rev-vdW-DF2 run on bare Mo(110), band of the C-H stretch of CH bonded to two C and O (one mode per cell) at the reacting site after the step AlMe2(OiPr) → AlMe(OiPr)* + Me*, 1.1 nm² cell (remark: such values missed their lab check in r2SCAN+rVV10; the product may have lower forms) finished: vibrational frequency in the harmonic approximation = 2684 1/cm
RPBE run on (606̄1) twin in WC-type TaN (remark: not checked against measurements; a lower structure may exist) finished: separation work = 3.04 J/m²
HSE06 on r²SCAN geometries run on amorphous Ga-Zn-O with Ga:Zn = 1:2, 24 Ga atoms, defect-free, melt-quenched sample 7 (remark: such values missed their lab check; a learned potential made the glass) finished: mean absolute ⁷¹Ga quadrupolar coupling constant C_Q over all sites = 15.1 MHz, mean absolute ⁷¹Ga C_Q of the 23 GaO4 sites = 14.7 MHz
HISS run on Ga vacancy near the interface of SiO₂ on the polar faces of Al₀.₂₅Ga₀.₇₅N, 5.8 Å into the Al0.25Ga0.75N from interface 1, the metal face, (0001), of Al0.25Ga0.75N against SiO2, at a site bonded to 4 N, Fermi level at the VBM of Al0.25Ga0.75N, against α-Ga (remark: one site in one model; a hybrid's energy for a metal is a doubtful reference; not checked against measurements) finished: E^f (q = 0) = 7.89 eV, E^f (q = -1) = 9.81 eV